Computed values

reaction HfCp2(NH)* → HfCp(NH)* + (Cp)* on Hf/N-terminated HfN(100); harmonic transition-state theory on optB88-vdW//rev-vdW-DF2 (remark: the same calculation in rev-vdW-DF2 missed its lab check on barriers; an adsorbate's ring lies on the surface, and has nearly left its metal); log10 of the forward rate constant in s⁻¹ (200 °C): 11.1; log10 of the forward rate constant in s⁻¹ (300 °C): 11.5; log10 of the forward rate constant in s⁻¹ (400 °C): 11.8
a free-standing (0001) film of 7 cation layers cut from wurtzite (P63mc) AlN, 2×2 cell, with 3 × (OH⁻ added on the positive face and H⁺ added on the negative face), doped with 1 La for Al per 33 Å² cell, dopants in the outermost cation layer at the polarization's positive face; r²SCAN+rVV10 (remark: not checked against measurements; includes a lasting rearrangement of the host); solution energy (taking up rock-salt LaN and giving off wurtzite AlN): -1.748 eV per La
TaBr5 adsorbed on silicon-terminated TaSi2(10-12) after deposition of 11.8 at./nm² of silicon, slab cell with a surface area of 1.53 nm²; RPBE//rev-vdW-DF2 (remark: the same calculation in rev-vdW-DF2 missed its lab check on clean surfaces); adsorption energy (negative if bound): -0.04 eV
Si0.5Ge0.5(100)-(2×1), with one Cl on each dimer atom, etch step (*Ge)2(*SiCl)GeCl + Cl(g) → (*Ge)(*SiCl)GeCl2 + *Ge• (Cl• breaking the Ge-Ge back bond), at a site with one Ge that starts bonded to Cl at 2.16, Ge at 2.44, Ge at 2.45 and Si at 2.47 Å, whose 2.44 Å bond breaks, 1.22 nm² cell; HSE06-D3(BJ)//r²SCAN+rVV10 (remark: its k-points omit Γ, so the gap may be too wide; one random arrangement of the alloy); computed gap of the thin slab with its surface states (before the step): 1.89 eV; highest occupied level of the slab (before the step, relative to vacuum): -6.59 eV; lowest unoccupied level of the slab (before the step, relative to vacuum): -4.70 eV; computed gap of the thin slab with its surface states (with the products adsorbed): 0.81 eV